Computed values

substitutional V at the W site in freestanding monolayer 2H-WSe2 under 4% biaxial tensile strain was studied in DFT-HSE06 (remark: a hybrid suits the metal reservoir poorly; not checked against measurements), where its charge-neutral formation energy with respect to bcc vanadium and bcc tungsten equals -0.45 eV. a freestanding 2H-phase WS2 monolayer with one W atom replaced by S under 2% in-plane biaxial compression was studied in r²SCAN+rVV10 (remark: not checked against measurements), where its formation energy when neutral (from α-S and bcc W) equals 6.80 eV, its formation energy in charge state 0 with the chemical potentials at the W-rich limit equals 8.06 eV and its formation energy in charge state 0 with the chemical potentials at the S-rich limit equals 4.30 eV. Within r²SCAN+rVV10, a freestanding 2H-phase MoS2 monolayer with one Mo atom replaced by S under 2% in-plane biaxial compression (remark: not checked against measurements) is found to have a formation energy when neutral (from α-S and bcc Mo) of 6.96 eV, a formation energy in charge state 0 with the chemical potentials at the Mo-rich limit of 8.33 eV and a formation energy in charge state 0 with the chemical potentials at the S-rich limit of 4.23 eV.